DFT results

The (017) face of ordered LiMg₀.₂₅Hg₀.₇₅ in Immm, no. 71 was studied in r2SCAN, where its work function Φ equals 3.30 eV.
Within r2SCAN, the (11-21) face of AlB2-type YB₂ in P6/mmm, no. 191 is found to have a work function Φ of 2.49 eV.
Within r2SCAN, the (151) face of Rh₅Nb₂ in Cmmm, no. 65 is found to have a work function Φ of 4.74 eV.
The (20-1) face of ZrSc₄O in C2/c, no. 15 was studied in r2SCAN, where its work function Φ equals 3.86 eV.
Within r2SCAN, the (123) surface of Y3Cu2Ga9 in Immm is found to have a work function Φ of 4.15 eV.
Within r2SCAN+rVV10, the (201) face of Cs₄O in I4₁/amd, no. 141 is found to have a work function Φ of 1.69 eV.
Within r2SCAN, the (21-30) face of AlZr₂N MAX phase is found to have a work function Φ of 3.09 eV.
The (01-18) surface of Ti3Co4Cu in R-3m was studied in r2SCAN, where its work function Φ equals 4.40 eV.
The (0001) face of In₂Ni₂Sc in P-3m1, no. 164 (treated as non-magnetic) was studied in r2SCAN+rVV10, where its work function Φ equals 4.18 eV.
Within r2SCAN, the (11-3) face of InPd₂Ca₂ in C2/c, no. 15 is found to have a work function Φ of 3.39 eV.
Within r2SCAN+rVV10, the (111) face of Bi₃PbIn₄ in I4/mcm, no. 140 is found to have a work function Φ of 4.11 eV.
The (151) face of AuPd₃Mg₂ in Cmmm, no. 65 was studied in r2SCAN, where its work function Φ equals 4.31 eV.
The (10-10) face of Ti₂SiC MAX phase was studied in r2SCAN, where its work function Φ equals 4.10 eV.
Within r2SCAN+rVV10, the (0001) face of Sc₂NCl₂ in P-3m1, no. 164 is found to have a work function Φ of 4.40 eV.
Within r2SCAN+rVV10, the (10-1) face of Fe₅B₂ in C2/c, no. 15 is found to have a work function Φ of 4.06 eV.
Within r2SCAN+rVV10, the (0001) face of SnInTe₂ in R-3m, no. 166 is found to have a work function Φ of 4.01 eV.
In the lab, TiO (phase not stated) shows a work function of 4.7 eV (photoemission spectroscopy). Within r2SCAN, the (211) face of rock-salt TiO is found to have a work function Φ of 3.73 eV.
The (151) face of CoMnB₃ in Cmcm, no. 63 was studied in r2SCAN, where its work function Φ equals 4.78 eV.
Within r2SCAN, the (201) surface of CaPdZn in Pnma is found to have a work function Φ of 3.18 eV.
The (0001) face of Ga₃Ni₄Sc₂ in R-3m, no. 166 was studied in r2SCAN, where its work function Φ equals 4.70 eV.
In the lab, Sr (Fm-3m) shows a work function of 2.7 eV (approximate value, photoelectric). The (111) face of Sr in Fm-3m, no. 225 was studied in r2SCAN, where its work function Φ equals 2.69 eV.
The (001) face of ZnPtSc in Cmcm, no. 63 was studied in r2SCAN, where its work function Φ equals 3.97 eV.
Within r2SCAN+rVV10, the (012) face of Rh₄Sc₅Si₆ in Immm, no. 71 is found to have a work function Φ of 4.11 eV.
The (10-13) surface of ScTiO in P-3m1 was studied in r2SCAN, where its work function Φ equals 3.29 eV.
Within r2SCAN+rVV10, the (11-20) face of SnHf₂ in P6₃/mmc, no. 194 is found to have a work function Φ of 4.23 eV.
The (010) face of Ti₃ZrN in Cmcm, no. 63 was studied in r2SCAN, where its work function Φ equals 3.43 eV.
The (110) surface of B20 FeGe in P213 was studied in r2SCAN, where its work function Φ equals 4.87 eV.
Within PBEsol, the (011) face of orthorhombic NbCaO₃ is found to have a work function Φ of 2.79 eV.
Within r2SCAN+rVV10, the (30-31) face of D019 InTi₃ in P6₃/mmc, no. 194 is found to have a work function Φ of 4.28 eV.
The (10-13) face of GaNbNi₂ in P6₃/mmc, no. 194 was studied in r2SCAN, where its work function Φ equals 4.32 eV.
The (02-21) face of W₇Ti in R-3m, no. 166 was studied in r2SCAN+rVV10, where its work function Φ equals 4.21 eV.
The (112) surface of KSrN4 in C2/m was studied in r2SCAN+rVV10, where its work function Φ equals 1.26 eV.